Relaxed structures from a DFT study of the aqueous oxidation of the In-P bond of In(OH)2(H2O)-PH2 (a cluster model of InP) by Br2; 3 further explicit waters, multistep oxidation

They can include metastable forms and fragments. Learned potentials proposed many of the starting structures.

The reactants' complex (2 Br, 12 H, 1 In, 6 O and 1 P atoms, singlet), relaxed in B3LYP-D4 in a continuum of water:
22
pbc="F F F"
O 1.975 0.545 0.111
In 0.54 0.807 -1.375
O -0.77 -0.903 -0.622
O -0.511 2.396 -0.535
P 0.895 0.429 -3.822
Br 1.79 -5.182 -0.467
Br 0.557 -3.157 -0.549
O 1.259 -0.351 2.504
O -1.369 -0.537 1.829
O -2.085 2.071 1.563
H 2.715 0.022 -0.23
H -1.57 -1.038 -1.158
H -1.077 -0.772 0.358
H -0.972 2.897 -1.226
H -0.487 0.172 -4.043
H 1.219 -0.941 -3.62
H 1.683 -1.213 2.632
H 1.563 -0.04 1.598
H -0.442 -0.509 2.181
H -1.669 0.409 1.838
H -1.758 2.66 2.259
H -1.487 2.235 0.773

The products' complex (2 Br, 12 H, 1 In, 6 O and 1 P atoms, singlet), relaxed in B3LYP-D4 in a continuum of water:
22
pbc="F F F"
O -0.937 1.715 -0.735
In -0.052 -0.305 -2.141
O -1.438 -1.46 0.144
O -3.354 0.391 -0.265
P 3.471 -0.294 -0.141
Br 0.906 2.176 2.048
Br -2.783 -0.238 -3.433
O 2.767 1.109 -0.328
O 2.595 -1.409 0.353
O 0.48 -0.997 1.71
H -0.408 1.862 0.077
H -2.217 -0.847 0.136
H 1.33 -1.209 1.168
H -4.227 0.53 0.134
H 4.564 -0.085 0.713
H 3.981 -0.521 -1.422
H 2.262 1.477 0.457
H -1.792 -2.362 0.178
H -3.503 0.231 -1.224
H 0.518 -0.015 1.896
H -1.819 1.428 -0.417
H -0.343 -1.177 1.094

An intermediate (2 Br, 12 H, 1 In, 6 O and 1 P atoms, singlet), relaxed in B3LYP-D4 in a continuum of water:
22
pbc="F F F"
O 1.402 -0.703 -2.788
In -0.39 -0.177 -1.383
O 0.914 -1.536 -0.067
O 1.266 1.317 -0.68
P -1.984 0.554 0.538
Br -1.131 1.678 -3.152
Br -1.64 -2.299 -2.334
O -0.193 -1.927 2.313
O -1.45 0.434 1.981
O 1.107 1.366 1.98
H 2.126 -0.062 -2.683
H 0.509 -1.733 0.831
H 0.167 1.068 2.088
H 1.119 2.21 -1.031
H -3.218 -0.129 0.408
H -2.407 1.881 0.281
H 1.192 -0.7 -3.737
H -0.733 -1.093 2.296
H -0.836 -2.652 2.322
H 1.143 2.249 2.378
H 1.786 -1.152 0.117
H 1.248 1.406 0.319

An intermediate (2 Br, 12 H, 1 In, 6 O and 1 P atoms, singlet), relaxed in B3LYP-D4 in a continuum of water:
22
pbc="F F F"
O 0.266 1.556 -0.787
In 0.042 0.171 0.743
O -0.069 -1.112 2.342
O -0.902 1.865 1.956
P 1.213 -1.825 -0.948
Br -0.492 -3.55 -0.78
Br 3.309 -0.092 -1.395
O 2.134 0.745 1.535
O -1.832 0.955 -2.301
O -2.016 -0.437 -0.056
H 1.12 1.407 -1.227
H -0.883 -1.635 2.281
H -1.283 2.577 1.415
H -1.611 1.582 2.558
H 1.192 -1.873 -2.351
H 2.239 -2.737 -0.655
H 2.425 0.168 2.262
H 2.782 0.6 0.808
H -2.425 1.718 -2.382
H -1.006 1.299 -1.849
H -2.082 -1.394 -0.223
H -2.121 0.012 -0.947

An intermediate (2 Br, 12 H, 1 In, 6 O and 1 P atoms, singlet), relaxed in B3LYP-D4 in a continuum of water:
22
pbc="F F F"
O 0.71 1.005 0.013
In -0.239 -0.843 0.21
O 0.573 -1.415 -1.826
O 1.531 -1.928 1.093
P -1.642 1.482 -0.84
Br -3.76 1.976 -1.655
Br 0.89 2.207 3.169
O -0.981 -0.242 2.285
O 2.062 0.748 -2.259
O -1.585 -2.369 0.037
H 0.85 1.443 0.88
H 1.134 -0.662 -2.176
H 2.046 -1.382 1.714
H 1.298 -2.734 1.585
H -0.931 2.104 -1.887
H -1.583 2.543 0.087
H -0.435 0.498 2.674
H -0.96 -0.963 2.937
H 1.659 1.027 -1.392
H 1.727 1.379 -2.914
H -0.123 -1.573 -2.484
H -2.24 -2.3 0.749

An intermediate (2 Br, 12 H, 1 In, 6 O and 1 P atoms, singlet), relaxed in B3LYP-D4 in a continuum of water:
22
pbc="F F F"
O -0.284 1.147 -1.929
In 0.188 -0.275 -0.51
O -0.135 -0.06 1.55
O 2.264 0.619 -0.375
P -2.495 -1.456 -0.622
Br 1.03 -2.592 -1.191
Br -3.301 -1.211 -2.809
O -2.021 -1.905 1.684
O 1.602 2.986 -1.515
O 2.385 0.567 2.327
H -1.233 1.341 -1.943
H -0.617 0.769 1.707
H 2.214 1.549 -0.722
H 2.501 0.675 0.59
H -3.674 -0.994 -0.012
H -2.71 -2.844 -0.577
H -1.603 -2.778 1.749
H -1.277 -1.245 1.8
H 0.816 2.43 -1.778
H 2.059 3.198 -2.343
H 2.846 -0.195 2.71
H 1.443 0.274 2.208

An intermediate (2 Br, 12 H, 1 In, 6 O and 1 P atoms, singlet), relaxed in B3LYP-D4 in a continuum of water:
22
pbc="F F F"
O 2.049 0.57 -0.685
In 0.685 0.208 0.861
O 2.325 -1.074 1.863
O -0.724 -0.667 2.157
P -1.465 1.447 -0.567
Br 1.097 2.412 2.261
Br -0.51 3.121 -1.904
O 1.005 -0.708 -2.746
O -2.769 -0.093 0.66
O 0.137 -1.671 -0.398
H 2.208 1.522 -0.776
H 3.066 -1.272 1.265
H 1.447 -0.101 -2.08
H -0.764 -0.165 2.985
H -2.215 0.88 -1.612
H -2.415 2.302 0.014
H 2.002 -1.937 2.173
H 0.36 -0.155 -3.212
H -2.065 -0.399 1.321
H -2.958 -0.867 0.106
H 0.309 -1.46 -1.356
H -0.806 -1.892 -0.332

An intermediate (2 Br, 12 H, 1 In, 6 O and 1 P atoms, singlet), relaxed in B3LYP-D4 in a continuum of water:
22
pbc="F F F"
O -2.531 -0.357 0.016
In -0.378 0.001 -0.607
O -0.614 2.047 -0.228
O -0.012 -2.064 -0.54
P 2.277 0.439 -1.554
Br 4.098 0.533 -0.2
Br -0.67 0.142 -3.269
O 0.327 -0.089 1.578
O -2.256 -2.938 0.565
O 1.053 2.479 1.772
H -2.824 0.221 0.74
H -0.549 2.551 -1.054
H 0.091 -2.408 -1.441
H -1.351 -2.753 0.172
H 2.503 1.613 -2.305
H 2.759 -0.496 -2.495
H 1.035 -0.738 1.72
H 0.696 0.801 1.835
H -2.602 -1.299 0.347
H -2.095 -3.175 1.49
H 0.618 2.995 2.468
H 0.426 2.496 0.989

An intermediate (2 Br, 12 H, 1 In, 6 O and 1 P atoms, singlet), relaxed in B3LYP-D4 in a continuum of water:
22
pbc="F F F"
O -0.954 0.934 -2.711
In -0.134 -0.662 -1.181
O 1.073 -1.887 0.355
O 1.42 0.811 -0.763
P -2.304 -0.473 0.136
Br 1.036 3.494 -2.572
Br 0.638 -2.183 -3.079
O 0.199 -0.863 2.646
O -2.246 -0.844 1.613
O 1.429 1.417 1.785
H -0.396 1.755 -2.768
H 0.887 -2.839 0.316
H 2.323 1.476 2.156
H 1.344 1.657 -1.278
H -3.283 -1.215 -0.561
H -2.757 0.849 -0.071
H -1.057 0.623 -3.626
H -0.763 -0.857 2.378
H 0.251 -1.29 3.515
H 1.017 0.627 2.215
H 0.824 -1.599 1.28
H 1.455 1.067 0.216

An intermediate (2 Br, 12 H, 1 In, 6 O and 1 P atoms, singlet), relaxed in B3LYP-D4 in a continuum of water:
22
pbc="F F F"
O -0.056 -2.134 -1.452
In 0.676 -0.157 -0.541
O -1.207 -0.685 0.749
O -0.954 0.731 -1.842
P 1.192 1.914 0.893
Br 2.534 -0.145 -2.395
Br -0.663 -3.9 1.309
O 1.769 -1.676 0.863
O -0.011 2.758 1.316
O -2.121 2.523 -0.317
H -0.283 -2.821 -0.778
H -1.2 -1.616 1.078
H -1.388 2.646 0.349
H -1.452 1.43 -1.308
H 1.953 1.496 2.012
H 2.156 2.682 0.197
H 1.177 -2.42 1.134
H 2.052 -1.256 1.693
H 0.599 -2.552 -2.037
H -1.285 -0.129 1.543
H -0.634 1.18 -2.642
H -2.857 2.132 0.178

An intermediate (2 Br, 12 H, 1 In, 6 O and 1 P atoms, singlet), relaxed in B3LYP-D4 in a continuum of water:
22
pbc="F F F"
O 1.248 1.005 -1.172
In 0.99 -0.975 -0.621
O 2.11 -0.376 1.339
O -0.316 -1.213 -2.56
P -0.977 -1.887 0.787
Br -1.932 1.608 -2.436
Br 2.778 -2.609 -1.404
O 1.048 2.116 1.191
O -1.765 -0.805 1.629
O -1.615 1.578 0.888
H 0.459 1.3 -1.668
H 1.904 -0.932 2.109
H -1.726 1.621 -0.091
H -0.884 -2.002 -2.555
H -0.567 -2.858 1.716
H -1.905 -2.592 -0.005
H -0.689 1.883 1.059
H -0.932 -0.438 -2.62
H 1.474 2.976 1.327
H -1.696 0.196 1.298
H 1.807 0.541 1.564
H 1.187 1.864 0.225

An intermediate (2 Br, 12 H, 1 In, 6 O and 1 P atoms, singlet), relaxed in B3LYP-D4 in a continuum of water:
22
pbc="F F F"
O -1.366 -0.936 0.662
In 0.587 -0.167 -0.351
O 1.436 -0.305 1.56
O -0.861 -0.396 -2.213
P -0.517 2.215 -0.355
Br 2.623 0.263 -1.939
Br -2.321 -3.311 -1.516
O 0.984 1.954 2.77
O -0.164 3.178 0.867
O 0.819 -2.451 -0.69
H -1.17 -1.303 1.541
H 2.382 -0.513 1.51
H -0.395 -0.423 -3.066
H -1.387 -1.231 -2.175
H -0.196 2.96 -1.506
H -1.923 2.171 -0.444
H 0.287 2.698 1.67
H -1.806 -1.665 0.165
H 0.371 1.774 3.499
H 1.19 1.051 2.354
H -0.03 -2.878 -0.959
H 1.458 -2.685 -1.385

An intermediate (2 Br, 12 H, 1 In, 6 O and 1 P atoms, singlet), relaxed in B3LYP-D4 in a continuum of water:
22
pbc="F F F"
O 1.525 1.96 0.286
In -1.782 -0.137 -0.196
O -1.106 2.119 -0.087
O -0.798 -0.093 -2.034
P -0.728 -0.208 2.191
Br -4.242 0.609 -0.319
Br -2.079 -2.825 -0.206
O 1.367 -2.259 0.252
O 1.739 -0.17 -1.401
O 0.64 -1.005 2.332
H 1.739 1.227 -0.345
H -1.298 2.603 -0.906
H 0.789 -0.131 -1.746
H 2.058 2.715 -0.004
H -0.485 1.06 2.75
H -1.621 -0.774 3.121
H -0.111 2.154 0.026
H 0.552 -2.682 -0.076
H 1.577 -1.552 -0.416
H 2.318 -0.191 -2.177
H -1.005 -0.902 -2.528
H 0.954 -1.519 1.485

An intermediate (2 Br, 12 H, 1 In, 6 O and 1 P atoms, singlet), relaxed in B3LYP-D4 in a continuum of water:
22
pbc="F F F"
O 0.752 0.858 -3.057
In -1.257 -0.027 -0.002
O 0.294 1.644 0.629
O 0.498 -0.777 -0.998
P -0.653 -1.29 2.311
Br -3.078 1.477 1.207
Br -2.839 -1.934 -0.934
O 2.27 -0.246 0.802
O -1.565 1.322 -1.838
O 0.912 -1.45 2.662
H 0.684 0.391 -3.903
H 0.052 2.116 1.442
H -1.693 2.259 -1.617
H 0.773 0.143 -2.353
H -1.216 -0.707 3.465
H -1.168 -2.598 2.423
H 1.16 1.211 0.814
H 3.206 -0.398 0.605
H 1.723 -0.553 0.005
H -0.747 1.277 -2.413
H 0.371 -1.709 -1.23
H 1.52 -1.008 1.981
